Calculated properties

Task: estimate the HSE06 result for PbSi4C5 (R3m) (-3.6% biaxial strain in the (0001) plane) (remark: doubtful: the step to a band edge, which was taken from another method's bands, may not hold here).
Answer: calculated Eg 0.80 eV

Q: What does PBEsol give for hexagonal As3Ba2Br3Hf2 (P-6m2) (on the lattice of Ba2Hf2P3Br3)?
A: The calculated Eg is 0.00 eV.

Q: What does PBEsol+D3(BJ) give for trigonal Hg6SSe3Te2 (P3m1)?
A: The calculated Eg is 0.00 eV.

Q: What does PBE give for trigonal AlGa2Sb3 (P3m1) (remark: doubtful: the gap is so narrow that the bands may be crossed or inverted)?
A: The calculated Eg is 0.10 eV.

Task: estimate the HSE06@PBE result for monoclinic Al3InN4 (Cm).
Answer: calculated Eg 3.48 eV

Task: estimate the r2SCAN+rVV10 result for GaAsP2S6 (R3).
Answer: calculated Eg 0.89 eV

Q: What does LDA give for Zr8N5 (P-4m2)?
A: The calculated Eg is 0.00 eV.

Task: estimate the PBEsol result for tetragonal GeO4Zr (P-4m2).
Answer: calculated Eg 0.90 eV